one Ti atom adsorbed on the Ir(111) slab with an applied equibiaxial tensile strain of 3% by r²SCAN+rVV10 => shortest interatomic distance to Ir at the top of the lowest hopping barrier 2.28 Å, vertical distance above the clean surface's outermost atom at the saddle of the minimum-barrier hop 1.68 Å, QTAIM (Bader) charge at the saddle point of the lowest-barrier hop 1.34 e, absolute Hirshfeld spin moment of the adatom at the saddle point of the easiest hop 0.00 μ_B